Simulation summary

cubic ZrAu₃NaSe₄ [P4̄3m]
functional: r²SCAN+rVV10
convex hull distance ΔE_hull: 173 meV per atom
cohesive energy Ec: 3.90 eV/atom
density: 7.15 g/cc
formation enthalpy with spin-orbit coupling: -0.629 eV/atom